LDA predicts that the (010) surface of Cu2SnTe3 (Imm2) (19.3 Å film) has a DOS near EF (about ±0.2 eV) of 0.120 states/eV per atom.

BLYP gives the PdSrP(11-20) surface (P-6m2) (slab thickness = 6.1 Å) a DOS near EF (about ±0.2 eV) of 0.993 states/eV per atom.

optPBE-vdW gives the (11-20) surface of Ta3TiC4 (R-3m) (7.8 Å film) a DOS near EF (about ±0.2 eV) of 0.374 states/eV per atom.

GAM gives AgAuZr6 (I4/mmm) a DOS near EF (about ±0.2 eV) of 0.882 states/eV per atom.

HSE06 predicts that Ti5Si (Cmmm) has a DOS near EF (about ±0.2 eV) of 0.553 states/eV per atom.

TASK predicts that the CoTi(100) surface (Pnma) (slab thickness = 13.0 Å) has a DOS near EF (about ±0.2 eV) of 0.716 states/eV per atom.

PBEsol gives the BiSb3Te6(100) surface (Imm2) (slab thickness = 4.3 Å) (remark: doubtful) a DOS near EF (about ±0.2 eV) of 0.401 states/eV per atom.

r2SCAN gives a film, in (100) orientation, of Ni2PtCo3 (≈11-Å-thick layer with the outermost Ni substituted by Pd, indices in the ordered crystal's lattice basis) a DOS near EF (about ±0.2 eV) of 0.917 states/eV per atom, a spin polarization near EF of -67.84 % and a largest local spin magnetic moment μ_spin of 2.070 μ_B.

r2SCAN+SOC predicts that the Zn3PdY3Si2(10-10) surface (P-62m) (slab thickness = 5.9 Å) has a DOS near EF (about ±0.2 eV) of 0.528 states/eV per atom.

PBEsol gives the ZnIrMg(110) surface (I4mm) (slab thickness = 17.8 Å) a DOS near EF (about ±0.2 eV) of 0.399 states/eV per atom.

r2SCAN+SOC gives W3Ta4 (Cm) a DOS near EF (about ±0.2 eV) of 0.763 states/eV per atom.

LDA predicts that the AlGaAsSb(010) surface (Cm) (slab thickness = 8.0 Å) has a DOS near EF (about ±0.2 eV) of 0.482 states/eV per atom.

LDA gives the (001) surface of RhAg2F8 (C2/m) (8.7 Å film) a DOS near EF (about ±0.2 eV) of 0.867 states/eV per atom, a spin polarization near EF of -34.19 % and a largest local spin magnetic moment μ_spin of 0.717 μ_B.

PBEsol gives the AlCoHf(10-10) surface (P-62m) (slab thickness = 5.9 Å) (remark: doubtful) a DOS near EF (about ±0.2 eV) of 0.904 states/eV per atom.

r2SCAN gives a (110) film of HfAgCuIn (about 14 Å thick) a DOS near EF (about ±0.2 eV) of 0.386 states/eV per atom.

HSE03 gives the MoW2(110) surface (I4/mmm) (slab thickness = 11.1 Å) a DOS near EF (about ±0.2 eV) of 0.611 states/eV per atom.

PBEsol predicts that the MoNb4Ge3(101) surface (I4/mcm) (slab thickness = 11.3 Å) has a DOS near EF (about ±0.2 eV) of 0.552 states/eV per atom.

r2SCAN gives the CuPdSc(100) surface (Cmcm) (slab thickness = 6.4 Å) a DOS near EF (about ±0.2 eV) of 0.494 states/eV per atom.

HSE06 predicts that the CuNb2Si2(010) surface (Immm) (slab thickness = 12.9 Å) has a DOS near EF (about ±0.2 eV) of 0.428 states/eV per atom.

PBEsol gives W5RuPt4 (P4/mmm) a DOS near EF (about ±0.2 eV) of 0.612 states/eV per atom, a VRH shear modulus G of 166.8 GPa, a Young's modulus (Voigt–Reuss–Hill average) of 427.5 GPa, an elastic tensor component C11 of 649.4 GPa, an elastic tensor component C12 of 96.21 GPa and an elastic tensor component C13 of 229.8 GPa.

LDA predicts that the TaH2(111) surface (Fm-3m) (slab thickness = 10.4 Å) has a DOS near EF (about ±0.2 eV) of 0.443 states/eV per atom.

r2SCAN+rVV10 predicts that the (001) surface of TiCoP (Pnma) (10.2 Å film) has a DOS near EF (about ±0.2 eV) of 0.738 states/eV per atom.

PBEsol gives the Mo3Ti2(100) surface (C2/m) (slab thickness = 12.7 Å) a DOS near EF (about ±0.2 eV) of 1.157 states/eV per atom.

r2SCAN gives the Al4CuCoRu2(110) surface (P4mm) (slab thickness = 10.5 Å) a DOS near EF (about ±0.2 eV) of 0.511 states/eV per atom, a spin polarization near EF of -7.27 % and a largest local spin magnetic moment μ_spin of 1.105 μ_B.

r2SCAN+rVV10 predicts that CuNiZr2 (P21/m) has a DOS near EF (about ±0.2 eV) of 0.698 states/eV per atom.

LDA predicts that Mn3Ni (I4/mmm) (remark: doubtful) has a DOS near EF (about ±0.2 eV) of 1.163 states/eV per atom, a ⟨vF⟩ of 2.918 10⁵ m/s, a spin polarization near EF of 26.92 % and a largest local spin magnetic moment μ_spin of 0.819 μ_B.

SOGGA predicts that the Au2PdMg4(0001) surface (R-3m) (slab thickness = 14.6 Å) has a DOS near EF (about ±0.2 eV) of 0.372 states/eV per atom.

PBEsol predicts that the PtRu5(11-20) surface (P-6m2) (slab thickness = 8.1 Å) has a DOS near EF (about ±0.2 eV) of 1.399 states/eV per atom.

PBEsol predicts that CoB (I41/amd) has a DOS near EF (about ±0.2 eV) of 0.714 states/eV per atom.

r2SCAN+SOC gives the PtRu(10-11) surface (R-3m) (slab thickness = 7.0 Å) a DOS near EF (about ±0.2 eV) of 1.129 states/eV per atom.

r2SCAN+rVV10 predicts that Ru3WTi4 (P4/mmm) has a DOS near EF (about ±0.2 eV) of 0.493 states/eV per atom.

LDA gives the (110) surface of PdNiIn2 (Fm-3m) (4.5 Å film) a DOS near EF (about ±0.2 eV) of 0.728 states/eV per atom.